Simulation summary

- ZrGe (space group Pnma): r2SCAN heat of formation -0.88 eV/atom
- Mg2FeZnGe2 (space group P4/nmm): r2SCAN heat of formation -0.14 eV/atom
- CaAuSb (space group P63/mmc): r2SCAN+rVV10 heat of formation -0.90 eV/atom
- LiCo2Al (space group Fm-3m), spin-paired calculation: r2SCAN heat of formation 0.07 eV/atom
- Ni5SbTe7 (space group C2/m), no spin: r2SCAN+rVV10 heat of formation -0.23 eV/atom
- high-pressure rhombohedral KClO3: r2SCAN heat of formation -0.80 eV/atom [lab value: KClO3 (P21/m): formation enthalpy -391 kJ/mol (298 K)]
- Pd7Pt6Cu19 (space group Fm-3m): r2SCAN heat of formation -0.13 eV/atom
- Ca2Pd5Au2Bi (space group P4/mbm): r2SCAN heat of formation -0.58 eV/atom
- SrMn2PtTe6 (space group P-3m1): r2SCAN heat of formation -0.65 eV/atom
- NiZn2Al (space group Pmma): r2SCAN heat of formation -0.32 eV/atom
- Fr3SbTe4 (space group I-43m): r2SCAN+rVV10 heat of formation -0.78 eV/atom
- Ga2ZrO3 (space group P21/c): r2SCAN heat of formation -2.42 eV/atom
- Mn3Ir4 (space group R3): r2SCAN heat of formation -0.31 eV/atom
- CoIBr (space group I212121): r2SCAN+U heat of formation -0.50 eV/atom
- (C2H5ON)(As4O6) (space group P-1): r2SCAN+D4 heat of formation -0.88 eV/atom
- PtGaSi (space group R-3m): r2SCAN heat of formation -0.57 eV/atom
- CoGaB (space group Pmma): r2SCAN heat of formation -0.14 eV/atom
- HfInGa2 (space group I4/mmm): r2SCAN heat of formation -0.35 eV/atom
- TiTaCr (space group Cmcm): r2SCAN heat of formation 0.06 eV/atom
- In2WO3 (space group P-1): HSE06 heat of formation -1.38 eV/atom
- YRu3P4 (space group Cmcm): r2SCAN+rVV10 heat of formation -0.62 eV/atom
- MoN (space group Pnma), spin-paired calculation: r2SCAN heat of formation -0.52 eV/atom [lab value: MoN (phase not stated): formation enthalpy -17 kcal/mol]
- Fe2CoPt (space group P4/mmm): r2SCAN heat of formation -0.25 eV/atom
- In2GeTe4 (space group P1): r2SCAN+rVV10 heat of formation -0.30 eV/atom
- AuCAs (space group Cmcm): r2SCAN+rVV10 heat of formation 0.22 eV/atom
- TeSe2 (space group C2): r2SCAN+rVV10 heat of formation -0.01 eV/atom
- FeGaB (space group Cmcm): r2SCAN heat of formation 0.00 eV/atom
- defect chalcopyrite CdGa2Te4 (space group I-4): r2SCAN heat of formation -0.47 eV/atom
- Ca5CAs2 (space group P212121): r2SCAN heat of formation -0.76 eV/atom
- YMn3Cu2 (space group P6/mmm): r2SCAN heat of formation -0.09 eV/atom
- K2AgSb (space group Cmcm): r2SCAN heat of formation -0.51 eV/atom
- PdSnGe (space group Pmn21): r2SCAN heat of formation -0.21 eV/atom